Computed values

ZnAu2Cu in P4/mmm, #123
functional: r²SCAN
interband ε_2 averaged over 800–2500 nm: 19

CaAsN in P2_1/m, #11
functional: r²SCAN
incompressibility: 67 GPa

WRb2F7 in Pmn2_1, #31
functional: r2SCAN+U
m_h* along a: 18 m_e
hole effective mass along c: 18 m_e

AlPdRhMn in I-4m2, #119
functional: r²SCAN
small-sphere absorption in water over the 400–700 nm range: 14 μm²/μm³
small-sphere absorption in water over the 700–1350 nm range: 4.0 μm²/μm³